Simulation summary

formula & symmetry & method & result & lab value \\
\hline
C$_{13}$H$_{10}$Cl$_2$N$_2$O & P$\bar{1}$ & r2SCAN+rVV10 shifted to the HSE06 gap & long-wavelength refractive index 1.84; ε$_∞$ 3.38; optical constant n at 589 nm 1.91; Δn(λ → ∞) 0.471; Δn(589 nm) 0.568; constringence 13 & - \\
RbKPbBr4 & I4mm & r2SCAN shifted to the HSE06 gap + spin-orbit coupling & long-wavelength refractive index 1.93; ε$_∞$ 3.73; optical constant n at 589 nm 2.05; Δn(λ → ∞) 0.115; Δn(589 nm) 0.166; lowest photon energy with direct absorption coefficient α$_{dir}$ ≥ 1 μm⁻¹ 1.88 eV & - \\
defect chalcopyrite Ga$_2$HgTe$_4$ & I$\bar{4}$ & r2SCAN shifted to the HSE06 gap + spin-orbit coupling & long-wavelength refractive index 3.13; ε$_∞$ 9.80; optical constant n at 589 nm 3.90; Δn(λ → ∞) 0.029; Δn(589 nm) 0.082; lowest photon energy with direct absorption coefficient α$_{dir}$ ≥ 1 μm⁻¹ 1.40 eV & - \\
GdTeO$_3$F & P2$_1$/m & r2SCAN shifted to the HSE06 gap & long-wavelength refractive index 1.78; ε$_∞$ 3.17; optical constant n at 589 nm 1.81; Δn(λ → ∞) 0.166; Δn(589 nm) 0.183; constringence 33 & - \\
MgN$_2$H$_6$Br$_2$ & Pnma & r2SCAN+rVV10 shifted to the HSE06 gap & long-wavelength refractive index 1.69; ε$_∞$ 2.86; optical constant n at 589 nm 1.71; Δn(λ → ∞) 0.023; Δn(589 nm) 0.024; constringence 43 & - \\
Dy2CuGe4O12 & P-1 & r2SCAN shifted to the HSE06 gap & long-wavelength refractive index 1.74; ε$_∞$ 3.03; optical constant n at 589 nm 1.76; Δn(λ → ∞) 0.065; Δn(589 nm) 0.070; constringence 56 & - \\
Li2YBiTe4 & P2/m & r2SCAN shifted to the HSE06 gap + spin-orbit coupling & long-wavelength refractive index 3.45; ε$_∞$ 11.9; optical constant n at 589 nm 4.38; Δn(λ → ∞) 0.205; Δn(589 nm) 0.615; lowest photon energy with direct absorption coefficient α$_{dir}$ ≥ 1 μm⁻¹ 1.42 eV & - \\
ZnAg$_2$SeBr$_2$ & Cmc2$_1$ & r2SCAN+rVV10 shifted to the HSE06 gap & long-wavelength refractive index 2.17; ε$_∞$ 4.70; optical constant n at 589 nm 2.29; Δn(λ → ∞) 0.084; Δn(589 nm) 0.109; lowest photon energy with direct absorption coefficient α$_{dir}$ ≥ 1 μm⁻¹ 2.51 eV & - \\
Ag$_4$K$_2$Se$_3$ & C2/m & r2SCAN shifted to the HSE06 gap & long-wavelength refractive index 2.74; ε$_∞$ 7.48; optical constant n at 589 nm 2.75; Δn(λ → ∞) 0.330; Δn(589 nm) 0.227; lowest photon energy with direct absorption coefficient α$_{dir}$ ≥ 1 μm⁻¹ 0.66 eV & - \\
SnH6C2OSF2 & P-1 & r2SCAN+rVV10 shifted to the HSE06 gap & long-wavelength refractive index 1.69; ε$_∞$ 2.87; optical constant n at 589 nm 1.72; Δn(λ → ∞) 0.099; Δn(589 nm) 0.108; constringence 34 & - \\
Rb2KInSb2 & Ibam & r2SCAN+rVV10 shifted to the HSE06 gap & long-wavelength refractive index 2.74; ε$_∞$ 7.51; optical constant n at 589 nm 3.20; Δn(λ → ∞) 0.162; Δn(589 nm) 0.463; lowest photon energy with direct absorption coefficient α$_{dir}$ ≥ 1 μm⁻¹ 1.52 eV & - \\
Fe$_4$Rb$_2$O$_7$ & P$\bar{3}$1m & r2SCAN+U shifted to the HSE06 gap & long-wavelength refractive index 2.09; ε$_∞$ 4.37; optical constant n at 589 nm 2.18; Δn(λ → ∞) 0.063; Δn(589 nm) 0.079; constringence 16 & - \\
FeMg$_2$H$_6$ & Fm$\bar{3}$m & r2SCAN shifted to the HSE06 gap & long-wavelength refractive index 2.07; ε$_∞$ 4.30; optical constant n at 589 nm 2.12; constringence 36; lowest photon energy with direct absorption coefficient α$_{dir}$ ≥ 1 μm⁻¹ 5.12 eV; theoretical absorption onset relative to the band gap 0.86 eV & - \\
Sr$_7$ZrB$_6$O$_{18}$ & R$\bar{3}$ & r2SCAN shifted to the HSE06 gap & long-wavelength refractive index 1.70; ε$_∞$ 2.90; optical constant n at 589 nm 1.72; Δn(λ → ∞) 0.011; Δn(589 nm) 0.011; constringence 57 & - \\
VNbF$_6$ & P$\bar{1}$ & r2SCAN+U shifted to the HSE06 gap & long-wavelength refractive index 1.81; ε$_∞$ 3.27; optical constant n at 589 nm 1.94; Δn(λ → ∞) 0.078; Δn(589 nm) 0.517; lowest photon energy with direct absorption coefficient α$_{dir}$ ≥ 1 μm⁻¹ 1.82 eV & - \\
SrGeOsO$_6$ & C2 & r2SCAN shifted to the HSE06 gap & long-wavelength refractive index 2.23; ε$_∞$ 4.97; optical constant n at 589 nm 2.36; Δn(λ → ∞) 0.302; Δn(589 nm) 0.492; lowest photon energy with direct absorption coefficient α$_{dir}$ ≥ 1 μm⁻¹ 1.85 eV & - \\
CoBaTeO$_6$ & C2 & r2SCAN+U shifted to the HSE06 gap & long-wavelength refractive index 2.07; ε$_∞$ 4.28; optical constant n at 589 nm 2.17; Δn(λ → ∞) 0.155; Δn(589 nm) 0.207; constringence 12 & - \\
cubic CaF$_2$ & - & r2SCAN shifted to the HSE06 gap & long-wavelength refractive index 1.46; ε$_∞$ 2.14; optical constant n at 589 nm 1.47; constringence 110; lowest photon energy with direct absorption coefficient α$_{dir}$ ≥ 1 μm⁻¹ 9.72 eV; theoretical absorption onset relative to the band gap 0.27 eV & refractive index 1.43 (mean index), electronic permittivity 2.045 (fluorite) \\
ZrSrSi$_2$O$_7$ & C2 & r2SCAN shifted to the HSE06 gap & long-wavelength refractive index 1.74; ε$_∞$ 3.03; optical constant n at 589 nm 1.76; Δn(λ → ∞) 0.043; Δn(589 nm) 0.045; constringence 55 & - \\
C$_{10}$H$_6$N$_8$ & P2$_1$/c & r2SCAN+rVV10 shifted to the HSE06 gap & long-wavelength refractive index 1.89; ε$_∞$ 3.57; optical constant n at 589 nm 1.96; Δn(λ → ∞) 0.574; Δn(589 nm) 0.654; constringence 14 & - \\
UPaCsO$_6$ & Imma & r2SCAN shifted to the HSE06 gap + spin-orbit coupling & long-wavelength refractive index 1.92; ε$_∞$ 3.70; optical constant n at 589 nm 1.97; Δn(λ → ∞) 0.004; Δn(589 nm) 0.003; constringence 24 & - \\
Au$_4$Rb$_3$Fr & R$\bar{3}$m & r2SCAN shifted to the HSE06 gap + spin-orbit coupling & long-wavelength refractive index 2.57; ε$_∞$ 6.63; optical constant n at 589 nm 3.21; Δn(λ → ∞) 0.003; Δn(589 nm) 0.001; lowest photon energy with direct absorption coefficient α$_{dir}$ ≥ 1 μm⁻¹ 1.55 eV & - \\
AgNaK$_2$F$_6$ & Fm$\bar{3}$m & r2SCAN shifted to the HSE06 gap & long-wavelength refractive index 1.59; ε$_∞$ 2.51; optical constant n at 589 nm 1.64; constringence 12; lowest photon energy with direct absorption coefficient α$_{dir}$ ≥ 1 μm⁻¹ 2.94 eV; theoretical absorption onset relative to the band gap 0.08 eV & - \\
Na3La2PuSe6 & C2/m & r2SCAN+rVV10 shifted to the HSE06 gap & long-wavelength refractive index 2.22; ε$_∞$ 4.94; optical constant n at 589 nm 2.32; Δn(λ → ∞) 0.140; Δn(589 nm) 0.171; lowest photon energy with direct absorption coefficient α$_{dir}$ ≥ 1 μm⁻¹ 2.96 eV & - \\